Q: What does Stillinger-Weber (force field) give for Zn7S3TeSe3 [Cm]?
A: The K0 is 81 GPa.